Calculated properties

Calculations on the attack of the F⁻ ion on Si(SiH3)3–Cl (a cluster mimicking halogen-etched silicon) with Si–Cl bond cleavage under aqueous conditions (1 further explicit water, etchant at 1 mol/L, associative path) with DLPNO-CCSD(T)/CBS//B3LYP-D4 plus ωB97M-V/SMD solvation (remark: this method missed its lab check; no saddle was found, so a constrained structure stands in for it; with so few waters the separated reactants lie too high, so the etchant seems too reactive) yield a relative Gibbs energy of TS1 (Si-F formation, 25 °C, separated reactants taken as zero) of 29.4 kJ/mol and a free energy of the second transition state (Si–Cl bond breaking) relative to the isolated reactants at 25 °C of -25.0 kJ/mol.
Calculations on the aqueous cleavage of the Si-N bond of Si(OH)2-NH in the ring Si(OH)2NH(SiH2NH) (a cluster model of silicon nitride) by HF with H3O⁺ (microsolvated by 3 additional H2O, c(preassociated etchant) = 1 mol/L, associative path) with ωB97M-V/C-PCM//B3LYP-D4 (remark: this method missed its lab check; in ωB97M-V/SMD it lies below a neighboring minimum, so is no barrier from that side) yield a Gibbs free energy of the first transition state (Si-F bond formation and 2 H transfers) relative to the separated reactants at 25 °C of -18.6 kJ/mol.
Calculations on the aqueous reaction of HF with BF2-OSi(OH)3 (a model cluster for borosilicate glass) that breaks the B–O bond (microsolvated by 3 extra waters, 1 mol/L etchant, associative route) with r2SCAN-D4/SMD//B3LYP-D4 (remark: this method missed its lab check; in ωB97M-V/SMD it lies below a neighboring minimum, so is no barrier from that side) yield a ΔG_TS1 referenced to the separate reactants (B–F bond making and H transfer, T = 25 °C) of 4.6 kJ/mol.
With r2SCAN-D4/SMD//B3LYP-D4, we obtain for the aqueous cleavage of the Si-Cl bond of Si(SiH3)3-Cl (a cluster model of silicon after a halogen's etch) by water (3 further explicit waters, in pure water, associative path) (remark: this method missed its lab check; no saddle was found, so a constrained structure stands in for it) a relative Gibbs energy of TS1 (Si-O formation, 25 °C, separated reactants taken as zero) of 27.2 kJ/mol.
Calculations on aqueous-phase Si–F bond scission by water, assisted by HF, in a Si(OSiH3)3–F cluster representing fluorinated SiO2 (microsolvated by 3 extra waters, 1 mol/L etchant, associative route) with DLPNO-CCSD(T)/CBS//B3LYP-D4 plus ωB97M-V/SMD solvation (remark: this method missed its lab check; in ωB97M-V/SMD it lies below a neighboring minimum, so is no barrier from that side) yield a ΔG_TS1 referenced to the separate reactants (Si–O bond making and H transfer, T = 25 °C) of 75.1 kJ/mol.
With LC-ωPBE-D3(BJ)/SMD//B3LYP-D4, we obtain for aqueous-phase scission of the gallium–nitrogen bond in Ga(OH)2(H2O)-NHGa(OH)2(H2O) (a molecular model for GaN) by HCl (extra explicit H2O: 3, etchant: 1 mol/L, preassociated, pathway: metal binds incoming ligand first) (remark: this method missed its lab check; no saddle was found, so a constrained structure stands in for it; includes the metal's uptake of water; the metal may hold too few waters; forms with a further bridge, which can be much lower, were left out) a relative Gibbs energy of TS1 (Ga-Cl formation, 25 °C, separated reactants taken as zero) of -20.7 kJ/mol.
With LC-ωPBE-D3(BJ)/SMD//B3LYP-D4, we obtain for the aqueous oxidation of the Ge-Si bond of GeH-Si at a corner of a ten-atom cage cut from silicon and capped with H, as on a (111) face, with Si elsewhere (a cluster model of SiGe) by H2O2 (stepwise oxidation mechanism, 3 additional explicit waters, etchant concentration 1 mol/L) (remark: this method missed its lab check; in ωB97M-V/SMD it lies below a neighboring minimum, so is no barrier from that side) a Gibbs free energy of the first transition state (Si-O bond formation and 2 H transfers) relative to the separated reactants at 25 °C of 101.5 kJ/mol.
Calculations on HF2⁻-induced Ge–Ge cleavage of Ge(GeH3)3-GeH3 in water (cluster model for Ge) (explicit solvation by 3 extra waters, 1 molar etchant, direct channel, not via an adduct) with ωB97M-V/SMD//B3LYP-D4 (remark: this method missed its lab check; no saddle was found, so a constrained structure stands in for it) yield a G_rel of the first TS (Ge-F forming, Ge-Ge breaking) at 25 °C, referenced to the free reactants of 163.7 kJ/mol.
With PBE0-D3(BJ)/SMD//B3LYP-D4, we obtain for the aqueous cleavage of the Ge-H bond of GeH(GeH3)2-H (a cluster model of germanium) by OH⁻ with N(CH3)4⁺ (explicit solvation by 3 extra waters, 1 molar etchant in preassociated form, direct channel, not via an adduct) (remark: this method missed its lab check; no saddle was found, so a constrained structure stands in for it) a Gibbs free energy of the first transition state (Ge-O bond formation and Ge-H bond cleavage) relative to the separated reactants at 25 °C of 111.5 kJ/mol.
Calculations on the aqueous cleavage of the Si-O bond of Si(CH3)(OH)2-OSiH3 (a cluster model of a low-k organosilicate) by water (3 further explicit waters, in pure water, associative path) with LC-ωPBE-D3(BJ)/SMD//B3LYP-D4 (remark: this method missed its lab check; in ωB97M-V/SMD it lies below a neighboring minimum, so is no barrier from that side) yield a Gibbs free energy of the first transition state (Si-O bond formation and 2 H transfers) relative to the separated reactants at 25 °C of 101.8 kJ/mol and a G(TS2) − G(separated reactants) for Si–O bond breaking with H transfer at 25 °C of 101.3 kJ/mol.
Calculations on Ge cluster model GeH2F-GeH3 undergoing Ge-Ge oxidation by peroxyacetic acid in water (stepwise oxidation mechanism, 3 additional explicit waters, etchant concentration 1 mol/L) with ωB97M-V/SMD//B3LYP-D4 (remark: this method missed its lab check; in ωB97M-V/SMD it lies below a neighboring minimum, so is no barrier from that side) yield a Gibbs free energy of the first transition state (Ge-O bond formation and 2 H transfers) relative to the separated reactants at 25 °C of 57.0 kJ/mol.
With DLPNO-CCSD(T)/CBS//B3LYP-D4 plus ωB97M-V/SMD solvation, we obtain for the oxidation of the Si–C bond in Si(OH)3-CH3 (a cluster model of a low-k organosilicate dielectric) by aqueous H2O2 (stepwise oxidation mechanism, 3 additional explicit waters, etchant concentration 1 mol/L) (remark: this method missed its lab check; in ωB97M-V/SMD it lies below a neighboring minimum, so is no barrier from that side) a Gibbs free energy of the first transition state (Si-O bond formation and 2 H transfers) relative to the separated reactants at 25 °C of 108.4 kJ/mol.